r²SCAN gives the complex formed by a vacant In site and H at an interstitial site (Va_In–H_i) in CuAu-I ordered GaInAs2 (In and Ga in alternate (001) planes (the real alloy is mostly random), charge -1, Cs symmetry, atom: the defect's H, with 1 As as neighbours) a harmonic zero-point energy with H less that with D of 58 meV.